orthorhombic Au2O3 (gold(III) oxide) in Fdd2, #43, (0 1 0) facet, 9.7 Å thick layer / PW91 / electron affinity: 6.32 eV
YAlO3 in R-3c, (11-20) surface, 10.5 Å film / HSEsol / electron affinity: 1.98 eV
monoclinic AlGaInAs3 in Cm, #8, (0 1 0) facet, 6.2 Å thick layer / revPBE / electron affinity: 4.54 eV
rhombohedral Sb2Te3 (antimony telluride) in R-3m, #166, ultrathin sheet, 1L / PBE+D3(BJ) / electron affinity: 4.14 eV